Crystal & Symmetry & System & Functional & Remark & Surface energy [J/m2] \\
\hline
K2Cu2TiS4 & P42/mcm & (001) surface & r2SCAN & may be polar & 0.95 \\
Ba6Sr4V6O25(0 0 1) & No. 1 & - & r2SCAN & may be polar & 0.57 \\
V7Mn6Fe2(1 1 2) & No. 139 & - & r2SCAN & - & 2.43 \\
TeO2(0 0 1) & No. 19 & - & r2SCAN+rVV10 & - & 0.59 \\
CuCr2O6(OH)2(0 1 0) & No. 14 & - & r2SCAN+U+rVV10 & - & 0.33 \\
Ag3BiS3(0001) & No. 161 & - & r2SCAN & - & 0.38 \\
YZrRe2Os2(0 2 3) & No. 36 & - & r2SCAN & - & 2.60 \\
Zr11Ge5O32(1 1 0) & No. 81 & - & r2SCAN & - & 1.55 \\
PdTe2(0001) & No. 164 & - & r2SCAN+rVV10 & - & 0.37 \\
NaZr2N3(0 1 0) & No. 71 & - & PBEsol & - & 0.90 \\
Y3Sc7O14 & P1 & (001) surface & r2SCAN & - & 1.33 \\
AgPd7O12(0 0 1) & No. 10 & - & r2SCAN & - & 1.20 \\
LiBa3SbO6(01-12) & No. 167 & - & r2SCAN & may be polar & 0.99 \\
BaSrNiWO6(3 3 1) & No. 216 & - & r2SCAN & may be polar & 1.22 \\
Mg3Zn16AlO(OH)20F19(0 1 0) & No. 1 & - & r2SCAN & - & 0.75 \\
GeS2(1 0 1) & No. 122 & - & r2SCAN & - & 0.06 \\
cubic Laves phase CuBe2(1 1 1) & - & - & r2SCAN & - & 2.47 \\
Mg3Cu3Be & P3m1 & (0001) surface & PBEsol & - & 0.85 \\
CsScZr3N5(0001) & No. 160 & - & r2SCAN+rVV10 & - & 0.27 \\
Rh3BO6(1 2 1) & No. 62 & - & r2SCAN & - & 1.55 \\
Y3Ni2RhSb3(0 1 0) & No. 44 & spin polarization neglected & r2SCAN & - & 1.25 \\
Ta6NbVP8 & Pmm2 & (001) surface & PBEsol & - & 2.46 \\
MnNi3Al4(1 0 4) & No. 123 & - & r2SCAN & - & 1.70 \\
Li6BaCa3P2N8(1 0 2) & No. 14 & - & r2SCAN & - & 0.91 \\
Ni5Mn2O8(0 1 3) & No. 71 & - & r2SCAN & may be polar & 1.50 \\
Sr6Ca3Sn7Se16(2 1 1) & No. 223 & - & r2SCAN+rVV10 & - & 0.84 \\
TiMnCo & Cmcm & (101) surface & r2SCAN & - & 2.33 \\
CoOF(0 1 0) & No. 31 & - & r2SCAN+U & - & 0.61 \\
BeGa2SiAs4 & I-4 & (100) surface & r2SCAN & - & 1.12 \\
Pd2GeIrTe2(0 0 1) & No. 62 & - & r2SCAN & - & 0.39 \\
Be19Sn3Ge20P38 & P2 & (102) surface & r2SCAN & may be polar & 1.09 \\
Ca9La2O12 & P-3m1 & (11-21) surface & r2SCAN & may be polar & 1.16 \\